Calculated properties

According to r2SCAN+rVV10, the ligand transfer F* + Ga(CH3)3 → CH3* + GaF(CH3)2, which hands CH3 to the added Al atom (originally bonded to 5 F) on AlF₃/α-AlF₃(011̄2) with one AlF₃ unit added (1.92 nm² slab cell) has a length of the newly formed C-Al bond in the product of 1.91 Å.

According to r2SCAN ΔSCF on r2SCAN+rVV10 geometries, a surface O atom (bonded to 2 H and Zn; donating 2 H bonds to O; 0.6 Å above the adsorbate-free surface's top heavy atom) beside intact adsorbed HfCl4 on hydroxylated w-ZnO(0001) with a bridging OH coverage of 5.6 nm⁻² (at a coverage of 0.92/nm²) (remark: its lab check passed, but had no case like this; the slab has an unscreened polarization field; the slab's own field lowers the top's lines by roughly 0.2 eV against the substrate's; a bond of the surface opens) has a BE(O 1s) relative to E_vac of the surface prior to adsorption (single-line experimental calibration) of 535.85 eV, an EB(O 1s) − EB(substrate O 1s) of 2.57 eV and an O 1s CLS in the initial-state approximation, relative to the substrate peak of 0.84 eV.

At the r2SCAN level, a Zr_V center in V₂AlC (space group P6₃/mmc) shows a local magnetic moment on Zr of 0 μB, a V_rel of 10.5 Å³, a nearest Zr–C separation of 2.19 Å and a nearest Zr–Al separation of 2.75 Å.

At the B3LYP-D4/C-PCM with 12 explicit outer waters level, the water-solvated [Au(HSO₄)(H₂O)] complex (linear, singlet, ligand bound by 1 sulfuryl O, protonated at sulfuryl O; ligand, in any protonation state: sulfate) (remark: a species often fell apart among outer waters) shows a mean r(Au–O) to the ligand's sulfuryl O of 2.058 Å, a ⟨r(Au–OH2)⟩ of 2.057 Å, a nHB donated to outer-shell waters of 3 and a hydrogen-bond number NHB (donor: outer waters, acceptor: solute) of 4.